Computed values

## monoclinic Ti(CO₃)₂ (titanium(IV) carbonate) (space group P2₁/c), n-type carriers
HSE06 with spin–orbit coupling results
Seebeck coefficient at 300 K (doping 1e+21 per cm³): -32 μV/K

## K4Ce3PmS8 (space group R-3m)
r2SCAN+rVV10 shifted to the HSE06 gap results
refractive index at long wavelengths: 2.01
electronic permittivity: 4.05
refractive index at 589 nm: 2.07
birefringence at long wavelengths: 0.105
birefringence at 589 nm: 0.125
Abbe number: 21

## matlockite-type BiOCl(001) with a Sb(0001) overlayer
r2SCAN+rVV10 with HSE06 band edges results
electron barrier: 0.14 eV

## hexagonal CaAl₁₂O₁₉ (CA6) (space group P6₃/mmc), n-type carriers
HSE06 with spin–orbit coupling results
highest power factor over relaxation time (300 K): 2.7 ×10¹⁰ W/(m K² s)
highest power factor over relaxation time (600 K): 7.2 ×10¹⁰ W/(m K² s)
highest power factor over relaxation time (900 K): 12 ×10¹⁰ W/(m K² s)

## Cu2CdGeSe2S2 (space group C2)
GW (G0W0@r2SCAN) results
theoretical band gap: 1.12 eV

## LiIrGe (space group P4/nmm), 193Ir Mössbauer spectrum
DFT (r2SCAN) results
quadrupole splitting (Ir): 3.59 mm/s
field gradient Vzz (Ir): 23.3 ×10²¹ V/m²
field gradient's asymmetry (Ir): 0.00

## C5H9N2O8Tm (space group C2221)
r2SCAN+rVV10 results
rms displacement at 298 K (N, a): 0.172 Å
rms displacement at 298 K (N, b): 0.213 Å
rms displacement at 298 K (N, c): 0.190 Å
rms displacement at 298 K (H, a): 0.298 Å
rms displacement at 298 K (H, b): 0.236 Å
rms displacement at 298 K (H, c): 0.276 Å

## Ba2Zn (space group Cmc21)
DFT (r2SCAN) results
cohesive energy: 1.95 eV/atom
states at Fermi level: 0.74 per eV per atom
unenhanced Sommerfeld coefficient: 5.19 mJ/(mol K²)
density: 4.13 g/cm³

## Co4Ir (space group I4/m)
r2SCAN with spin–orbit coupling results
orbital moments (spins along c, Ir): 0.142 μB
orbital moments (spins along a, Ir): 0.136 μB

## triclinic LiHC₂O₂ (space group P-1), hole-type charge carriers
HSE06 with spin–orbit coupling results
Seebeck coefficient at 900 K (doping 1e+18 per cm³): 785 μV/K
Seebeck coefficient at 900 K (doping 1e+19 per cm³): 587 μV/K
Seebeck coefficient at 900 K (doping 1e+20 per cm³): 388 μV/K
Seebeck coefficient at 900 K (doping 1e+21 per cm³): 185 μV/K

## orthorhombic MgPd₃Au₂ (space group Cmmm), 197Au nuclear gamma resonance (NGR) spectrum
DFT (r2SCAN) results
quadrupole splitting (Au): -0.72 mm/s
field gradient Vzz (Au): -6.62 ×10²¹ V/m²
field gradient's asymmetry (Au): 0.35

## hexagonal ordered WSe₀.₅S₁.₅ (space group P-6m2), n-type carriers
r2SCAN with spin–orbit coupling results
remark: The undoped crystal's own electrons and holes change the coefficient by 10 μV/K or more up to 10¹⁸ per cm³ at 900 K, and the second set's often at heavier doping and lower temperature too. Those values hang on the gap, and on giving electrons and holes the same relaxation time. r2SCAN usually makes a gap too narrow. HSE06 gives these bands a gap of 1.14 eV
highest power factor over relaxation time (300 K): 20 ×10¹⁰ W/(m K² s)
highest power factor over relaxation time (600 K): 51 ×10¹⁰ W/(m K² s)
highest power factor over relaxation time (900 K): 78 ×10¹⁰ W/(m K² s)

## rhombohedral Y₂MnIr₃ (space group R-3m)
r2SCAN with spin–orbit coupling results
magnetic anisotropy constant: -0.059 MJ/m³
magnetic anisotropy energy: -0.039 meV per magnetic atom

## Hg₂Os₂O₇ pyrochlore, 189Os nuclear gamma resonance (NGR) spectrum
DFT (r2SCAN) results
isomer shift against a source of ¹⁸⁹Ir (Os): 0.07 mm/s
quadrupole coupling (Os): -3.58 mm/s
field gradient Vzz (Os): -5.03 ×10²¹ V/m²
field gradient's asymmetry (Os): 0.52

## orthorhombic Cs₂CaHgSb₂ (space group Ibam)
r2SCAN+rVV10 results
field gradient Vzz (Hg): -7.13 ×10²¹ V/m²
field gradient's asymmetry (Hg): 0.33
quadrupole coupling size (Hg): 66.7 MHz
highest NQR line (Hg): 34.0 MHz

## triclinic SrRhF₆ (space group P-1)
DFT (r2SCAN) results
mean Bader charge (Sr): 1.78 e
mean Bader charge (Rh): 2.02 e
mean Bader charge (F): -0.63 e

## argyrodite-type Ag₇AsS₆, based on the r2SCAN crystal structure
G0W0@HSE06 results
theoretical band gap: 1.92 eV

## tetragonal Pu₂Pt₂In (space group P4/mbm)
DFT (r2SCAN) results
field gradient Vzz (Pt): 26.9 ×10²¹ V/m²
field gradient's asymmetry (Pt): 0.40

## monoclinic ZrTe₂Br₂ (space group C2/m)
r2SCAN+rVV10 shifted to the HSE06 gap results
direct absorption at 589 nm: 25 per μm

## Ca3WO6 (space group R-3), Ca on W's site, site 3b at 0 0 0.5, in the growth that favours it most
r2SCAN with HSE06 band edges results
remark: further charges may be stable
formation energy with Fermi level in mid gap: 5.44 eV

## WMoMn4 (space group F-43m)
DFT (r2SCAN) results
remark: The state that began with all its spins parallel has moments of quite other sizes, and lies 139 meV per spin above this order in r2SCAN, which is far less than in the model. So its spins don't follow the model, and none of these values can be relied on
Curie Weiss temperature: -2540 K

## monoclinic InSbSe (space group Pm)
r2SCAN+rVV10 and r2SCAN results
hole polaron mass: 0.88 m_e

## trigonal In₂Se₃ (diindium triselenide) (space group P-3m1)
HSE06 with spin–orbit coupling results
undoped Seebeck coefficient (300 K): -464 μV/K

## tetragonal TaO₂ (tantalum(IV) oxide) (space group I4₁/a)
r2SCAN with spin–orbit coupling results
remark: The undoped crystal's own electrons and holes change the coefficient by 10 μV/K or more up to 10¹⁹ per cm³ at 600 K and up to 10²⁰ at 900 K, and the second set's often at heavier doping and lower temperature too. Those values, of which some even have their sign reversed, hang on the gap, and on giving electrons and holes the same relaxation time. r2SCAN usually makes a gap too narrow. HSE06 gives these bands a gap of 1.32 eV; The holes are so heavy that they may hop rather than move in bands, which the calculation assumes
undoped conductivity over relaxation time (a, 300 K): 1.1e-05 ×10¹⁸ per Ω m s
undoped conductivity over relaxation time (a, 600 K): 0.021 ×10¹⁸ per Ω m s
undoped conductivity over relaxation time (a, 900 K): 0.31 ×10¹⁸ per Ω m s
undoped conductivity over relaxation time (c, 300 K): 1.7e-05 ×10¹⁸ per Ω m s

## triclinic Cu₂IBr₄ (space group P1)
DFT (r2SCAN) results
spin wave stiffness: 160 meV Å²
exchange stiffness: 0.32 pJ/m

## orthorhombic Cs₂BeCrSe₄ (space group Fddd)
r2SCAN with spin–orbit coupling results
orbital moments (spins along b, Se): 0.003 μB
orbital moments (spins along c, Se): 0.002 μB

## Na2CaOsCl8 (space group P2/m)
r2SCAN+rVV10 results
field gradient Vzz (Os): 31.7 ×10²¹ V/m²
field gradient's asymmetry (Os): 0.07
quadrupole coupling size (Os): 658 MHz
highest NQR line (Os): 329 MHz

## monoclinic Sc₈IrZn₂ (space group C2/m)
DFT (r2SCAN) results
field gradient Vzz (Ir): -19.6 ×10²¹ V/m²
field gradient's asymmetry (Ir): 0.26
quadrupole coupling size (Ir): 386 MHz
highest NQR line (Ir): 195 MHz

## monoclinic CaS₃O₁₀ (space group P2₁/c), n-type carriers
r2SCAN with spin–orbit coupling results
Seebeck coefficient at 300 K (doping 1e+21 per cm³): -5 μV/K

## orthorhombic V₆FeRu (space group Cmmm)
DFT (r2SCAN) results
mean spins with what they induce (Fe): 1.07 μB

## orthorhombic YAlSe₃ (space group Cmc2₁)
r2SCAN+rVV10 results
rms displacement at 298 K (Y, a): 0.092 Å
rms displacement at 298 K (Y, b): 0.123 Å
rms displacement at 298 K (Y, c): 0.107 Å
rms displacement at 298 K (Al, a): 0.100 Å
rms displacement at 298 K (Al, b): 0.127 Å
rms displacement at 298 K (Al, c): 0.105 Å

## monoclinic RbBaScSi₃O₉ (space group P2₁/c), Mg_Sc center, under the most favorable growth conditions for the defect
r2SCAN with HSE06 band edges results
remark: further charges may be stable
formation energy with Fermi level in mid gap: 0.28 eV